Simulation summary

Within HSE06 hybrid DFT, the point defect Au_Ga in zinc-blende gallium monoarsenide (space group F-43m) (charge +1, spin 3/2, about C3v symmetry, nucleus: As with 4 Ga at 2.45 to 2.46 Å, 6.21 Å from the atom with the most spin, mean of 3 alike) (remark: the ground state is unsure; the isotropic part lacks core polarization; in a test radical the isotropic part was over 25% off the all-electron value) is found to have a ⁷⁵As isotropic hyperfine coupling constant a_iso of 11.1 MHz and a ⁷⁵As dipolar hyperfine coupling A_dip (A∥ = A_iso + 2A_dip) of 4.59 MHz.